C on O's site with added H near the interface of amorphous HfO2 on amorphous InGa3Zn2O8, 6.8 Å into the amorphous InGa3Zn2O8 from interface 2 | TASK (remark: one site in one model; a metastable level in HSE06; includes a wider rearrangement of the stack; the same calculation in HSE06 missed its lab check) | Fermi level above the amorphous InGa3Zn2O8 VBM at which charge states 0 and -1 have equal formation energy 1.00 eV
a-In–Ga–Zn–O with cation ratio In:Ga:Zn = 4:1:1, In atom (bonded to 5 O at 2.10 to 2.21 Å), defect-free, quenched sample 5 | HSE06 on r2SCAN geometries (remark: such values missed their lab check, which had only other elements; a learned potential made the glass) | quadrupole coupling constant C_Q of ¹¹⁵In 176 MHz
wurtzite Al0.67Sc0.33N(0001) thin-film capacitor with its top and bottom W(110) electrodes shorted together, 8 cation planes thick, ordered alloy with zigzag chains of the rarer cation, bcc W strained to fit the film, abrupt single-domain model, with 2/3 N added for each outermost cation at its top interface, polarized toward the top interface | LDA on r2SCAN+rVV10 geometries (remark: not checked against measurements) | n-type Schottky barrier shift at the top interface with respect to the stoichiometric case 0.48 eV
otherwise clean Si0.25Ge0.75(001)-2×1, band of the bend of SiH bonded to two Ge and Si (the higher in wavenumber of 2 such; one mode per cell) at the reacting site before the step Cl* + H* → HCl(g) (at neighbouring atoms of two dimers in one row (Si-Cl and Si-H)), 2.5 nm² cell | GGA-PBEsol (remark: not checked against measurements) | IR intensity per cell from the dynamic dipole normal to the surface 0.0 km/mol
amorphous SiO2 surface with 1.4 free OH/nm², etch step (*O)3Si(OH) + H2O(g) → (*O)2Si(OH)2 + *OH (H2O breaking the Si-O back bond, with a neighbouring group of the surface as the proton's relay), at the Si that starts bonded to O at 1.62, O at 1.64, O at 1.64 and O at 1.66 Å, whose 1.64 Å bond breaks, 1.45 nm² cell | HSE06-D3(BJ)//r2SCAN+rVV10 with a ωB97M-V cluster correction (remark: not checked against measurements; one patch of a glass that a learned potential made; one site of one small amorphous model; other bonds change too; the surface is metastable, as it has a lower form) | E_rxn (product minus isolated reactants) -0.98 eV
AlN in the flat-layer P6_3/mmc-type hexagonal structure (planarity imposed), with Ca on 16.7% and Ge on 16.7% of cation sites, stress-free, one quasi-random Al32Ca8Ge8N48 cell | r2SCAN+rVV10 | volume per cation 21.73 Å^3 | axial ratio 1.277
bare Rh(111), band of the bend of CH bonded to two C and Ru (the 5th highest in wavenumber of 6 such; 2 modes per cell) at the reacting site after the step RuCp2 → Ru(C5H5)* + C5H5*, 1.0 nm² cell | rev-vdW-DF2 (remark: such values missed their lab check in r2SCAN+rVV10; the product may have lower forms) | intensity-weighted mean harmonic frequency 855 cm-1
A-lanthanum sesquioxide, aluminum-aluminum pair (Al(La)–Al(La)), charge 0, Ci but nearly C2h symmetry, local vibrational mode: the 6th highest of 7, mostly of atoms other than the defect's Al and Al | r²SCAN (remark: its lab check passed, but had no case like this) | harmonic wavenumber ν̃ 645 cm-1
CuAl2 (I4/mcm), Pt migration by the vacancy mechanism, starting from Pt on Al's site and a vacancy of Al, whose lowest pair has Pt moved to Cu's site | PBEsol on r2SCAN geometries (remark: not checked against measurements; activation energies built on it missed their lab check) | diffusion barrier along [001] 0.88 eV | upper limit on the migration energy for diffusion in all three dimensions 1.08 eV | highest saddle-point energy for solute jumps, relative to the most stable solute–vacancy pair 0.88 eV
complex of ZrF3 with SiCl3F produced in the gas-phase abstraction reaction between ZrF4 and SiCl3, doublet | PBE0-D3(BJ)//ωB97X-D3(BJ) (remark: not checked against measurements) | enthalpy change from the free reactants at 298 K -12.4 kJ mol⁻¹
β-Si3N4(0001) with 6.0 NH2 and 6.0 NH per nm², C atom (in C8H21N3Ta; bonded to 3 H and C; one of 5 alike) of the adsorbed product of the step N-Ta(NtBu)(NEt2)2* + NH3 → N-Ta(NtBu)(NH2)(NEt2)* + HNEt2 (earlier: Ta(NtBu)(NEt2)3 binds at N-H and loses NEt2 as HNEt2), coverage 0.67 per nm² | r2SCAN+rVV10 (remark: the product may have lower forms) | internuclear distance of the carbon-hydrogen bond 1.09 Å | internuclear distance of the carbon-carbon bond 1.54 Å | height z (z = 0 at the top heavy atom of the adsorbate-free surface) 3.5 Å
W atom dissolved interstitially in amorphous LaAlO3, charge +4, mean over cells | r²SCAN (remark: not checked against measurements; a learned potential made the glass; a lower path may be missing) | energy barrier to migrate 10 Å from the most stable site 3.56 eV
fcc Al Σ3(111)[1-10] symmetric tilt GB (coherent twin) with F solute, 1.21 solute atoms per nm² | r²SCAN (remark: this method missed its lab check; the solute's site lies off the boundary plane) | E_seg at the most stable site (reference: most stable site in bulk Al, negative = bound) -0.03 eV
gaseous InCl(NMe2), name: chloro(dimethylamido)indium | binary-encounter-Bethe (BEB) theory on G0W0 levels//ωB97X-D3(BJ) (remark: not checked against measurements) | total electron-impact ionization cross section at 70 eV 16.9 Å² | total electron-impact ionization cross section at 100 eV 16.3 Å² | total electron-impact ionization cross section at 200 eV 12.9 Å² | total electron-impact ionization cross section at 500 eV 7.68 Å² | total electron-impact ionization cross section at 1000 eV 4.69 Å²
the reaction SiI2CH3* → CH3* + SiI2* on Si/Ti-terminated Ti5Si3(0001) | rev-vdW-DF2 (remark: this method missed its lab check; the program warned about an electronic state) | E_a from the adsorbed reactant 1.55 eV
MoSi2 (I4/mmm), free-standing 2.27 nm thick (110) film, 10 atomic layers | RPBE on rescaled r2SCAN geometries | g(E_F), electronic density of states per atom at the Fermi level 0.289 states/(eV atom)
wurtzite ZnO (P63mc), In on Zn's site next to interstitial H, net spin 1 μB at charge +1 and 0 μB at charge 0, in a metastable form at charge 0 | r²SCAN (remark: one charge is never the lowest (negative U); the pair isn't bound at some charges; one charge would lose its carrier to a band; such energies were too low in their lab check) | Franck-Condon photoionization energy for electron release from charge 0 0.41 eV | vertical emission energy for radiative hole capture at charge state 0 0.84 eV
CH3CHNCH3/Ni2Al3(10-11) (Al-terminated) | rev-vdW-DF2 (remark: this method missed its lab check) | adsorption energy E_ads (negative = bound) -2.30 eV | ΔE_f (vs. CH4(g), NH3(g), H2(g)) 1.16 eV
amorphous ternary oxide containing indium and gallium in a mole ratio of 1 to 2, Ga atom (neighbours O at 1.84, 1.89 and 1.91 Å; H at 1.52 Å; nearest metal Ga at 2.68 Å; 1.52 Å from the defect) at an O vacancy holding one H (charge -1; as H on metal; the missing O was bonded to 2 In and 2 Ga; nearest metals In at 1.8 Å, Ga at 2.0 Å, In at 2.1 Å, Ga at 2.5 Å and Ga at 3.7 Å) | LAK ΔSCF on r2SCAN geometries (remark: not checked against measurements; a learned potential made the glass; metals trap two of the electrons, and in HSE06 such forms are almost never as stable as charge +1; without the cell's charged background, about 0.2 eV higher per unit of positive charge) | Ga 2p core-level binding energy shift relative to the Ga average in the defect-free film -0.13 eV
AlH3(N(CH3)3)(a) → AlH2(N(CH3)3)(a) + H(a) over Ru (0001) at an O precoverage of 9.8 per nm², 1.02 nm² cell | harmonic transition-state theory on r2SCAN+rVV10//rev-vdW-DF2 (remark: the same calculation in rev-vdW-DF2 missed its lab check on clean surfaces' barriers; it may split as it lands; the layer rearranges into a higher form than its reference, and a lower one may exist; may be too fast, as any rise to the separated fragments isn't counted) | log10 of the rate constant of the forward reaction in s⁻¹ at 200 °C 4.5 | log10 of the rate constant of the forward reaction in s⁻¹ at 300 °C 5.9 | log10 of the rate constant of the forward reaction in s⁻¹ at 400 °C 6.9
HfZrO4 (Pc), F on O's site next to Y on Zr's site, polar orthorhombic phase, Hf and Zr in alternate (001) planes, charge -1, spin 1/2, on the O site with 1 Hf and 2 Zr at a mean 2.11 Å, about C1 symmetry, nucleus: Zr with 6 O at 2.11 to 2.40 Å and 1 F at 2.19 Å, with the most spin | HSE (remark: not checked against measurements; this charge is never the stable one) | C_Q(⁹¹Zr) 23.1 MHz | electric field gradient asymmetry parameter 0.33
2×1-reconstructed 3C-SiC(001) surface, otherwise fully H-terminated, reaction SiH2(g) + CH3* → CH2(SiH3)* (insertion in a surface bond) at a surface Si atom, a neighbouring Si bears H, 1.52 nm² cell | RPBE//r2SCAN+rVV10 (remark: not checked against measurements) | E_a (relative to the adsorbed state) 0.67 eV | reverse barrier 2.77 eV
gaseous RuF2Cl2, name: dichlorodifluororuthenium | G0W0@ωB97X-D3(BJ)//ωB97X-D3(BJ) (remark: not checked against measurements; a ground state's spin is unsure) | binding energy of occupied level 1, counted from the highest, with levels of like energy grouped 10.5 eV | binding energy of occupied level 2, counted from the highest, with levels of like energy grouped 11.1 eV | binding energy of occupied level 3, counted from the highest, with levels of like energy grouped 11.1 eV | binding energy of occupied level 4, counted from the highest, with levels of like energy grouped 11.4 eV | binding energy of occupied level 5, counted from the highest, with levels of like energy grouped 12.2 eV | binding energy of occupied level 6, counted from the highest, with levels of like energy grouped 12.3 eV
interstitial O near the interface of amorphous HfO2 on amorphous Al2O3, 0.1 Å into the amorphous Al2O3 from interface 2, bonded to 1 Al + 2 Hf + 1 O at charge 0, bonded to 1 Al + 2 Hf at charge -2 | r²SCAN (remark: one site in one model; a metastable level in HSE06; not converged with the cell's size; the same calculation in HSE06 missed its lab check) | Fermi level above the amorphous HfO2 VBM at which charge states 0 and -1 have equal formation energy 0.98 eV | Fermi level above the amorphous HfO2 VBM at which charge states -1 and -2 have equal formation energy 0.82 eV
V_O + H near the interface of a-HfO2 on a-SiO2, 2.7 Å into the amorphous HfO2 from interface 1 | HISS (remark: one site in one model; not checked against measurements) | energy released on binding a free H atom, with the defect in charge state +1 both before and after 3.66 eV | energy released on binding a free H atom, with the defect in charge state 0 both before and after 2.92 eV
o-hafnium(IV) oxide (Pca21), nitrogen-hydrogen pair (N(O)–H(i)), charge -1, spin 1/2, on the O site with 3 Hf at a mean 2.10 Å, about C1 symmetry, nucleus: Hf with 7 O at 2.06 to 2.26 Å, with the most spin | HSE (remark: this charge is never the stable one; the electron may be partly the host's own) | integrated spin magnetization in the atom's Voronoi volume 0.258 electrons | s contribution to the site's PAW-sphere spin magnetisation 0.002 electrons | p contribution to the site's PAW-sphere spin magnetisation 0.005 electrons | d-projected spin magnetization within the atom's PAW sphere 0.210 electrons
MgO (magnesium monoxide) (Fm-3m), O primary knock-on atom (PKA), bonded to 6 Mg, 184-atom cell at 0 K, kicked about 3° off [211], 33° from pointing at a bonded neighbour, on a line that passes 1.1 Å from the Mg atom 1.8 Å ahead, one trajectory after a recoil of 42.8 eV | PBEsol on r2SCAN geometries (remark: not checked against measurements) | highest potential energy of any trajectory frame, referenced to the ideal crystal 31.40 eV
rutile-type TiO2(110) fluorinated to 5.2 terminal F and 5.2 bridging F per square nanometer, etch step *TiF + HCl(g) → *TiF-Cl + H (on 1 O) (HCl splitting its H-Cl bond), 1.15 nm² cell | ωB97M-V//r2SCAN+rVV10 (remark: not checked against measurements; sensitive to the slab's thickness; the surface is metastable, as it has a lower form) | activation energy E_a, referenced to the adsorbed state 1.79 eV | relative energy of the transition state, with the separated reactants as zero 1.58 eV | reverse barrier 0.34 eV | overall energy barrier (largest energy rise from any state to any later state) 1.79 eV
a-In–Ga–Zn–O with cation ratio In:Ga:Zn = 2:3:1, O atom (neighbours Ga at 1.86 Å (which has 4 O), In at 2.10 Å (4 O), In at 2.27 Å (6 O); 3.09 Å from the defect) at an O vacancy with one H 3.0 Å away (charge 0; as H on metal; the missing O was bonded to 2 In, 1 Ga and 1 Zn; the metals nearest to the vacant site are In at 1.9 Å, In at 2.0 Å, In at 2.6 Å, In at 2.9 Å and In at 3.4 Å) | LAK on r2SCAN geometries (remark: a learned potential made the glass; the structure isn't a minimum in HSE06; this form is never the stable one in HSE06) | atomic s spin population ρ_s in the PAW sphere 0.008 electrons | p spin population ρ_p inside the atom's PAW sphere 0.091 electrons
single Sn adatom at a close-packed step of fcc Co(100) | transition-state theory on RPBE (remark: the same calculation in r2SCAN+rVV10 missed its lab check on barriers) | terrace hopping rate per path at 25 °C 1.5e+06 s⁻¹ | terrace hopping rate per path at 100 °C 2.5e+07 s⁻¹ | terrace hopping rate per path at 250 °C 6.4e+08 s⁻¹ | terrace hopping rate per path at 400 °C 3.8e+09 s⁻¹
the aqueous cleavage of the Ge-Ge bond of Ge(GeH3)2(OH)-GeH3 (a cluster model of germanium) by water (helped by NH3), 3 further explicit waters, etchant at 1 mol/L, associative path | B3LYP-D4/C-PCM (remark: this method missed its lab check; ωB97M-V's barriers for Ge and SiGe are far above those from measured etch rates) | Gibbs energy change at 25 °C on going from the structure at the foot of the ωB97M-V barrier to the one at its top 115.0 kJ mol⁻¹
alpha-aluminum(III) oxide (R-3c), lanthanum-vacancy pair (La(Al)–V(O)), charge +1, spin 1/2, about C1 symmetry, nucleus: Al with 5 O at 1.74 to 1.98 Å, 3.86 Å from the atom with the most spin | r2SCAN on HSE06 geometries | e²qQ/h of ²⁷Al 6.14 MHz | integrated spin magnetization in the atom's Voronoi volume 0.062 electrons